## zincite (ZnO), Zn-site Li next to a vacancy on the Zn sublattice, charge -1, spin 1, about C1 symmetry, nucleus: Zn with 4 O at 1.95 to 1.97 Å, 1.97 Å from the atom with the most spin, the higher in isotropic coupling's size of 2 such
HSE results
remark: the isotropic part lacks core polarization
⁶⁷Zn HFC tensor eigenvalue of least magnitude: -9.24 MHz
⁶⁷Zn HFC tensor eigenvalue of intermediate magnitude: -9.68 MHz
⁶⁷Zn HFC tensor eigenvalue of greatest magnitude: -12.1 MHz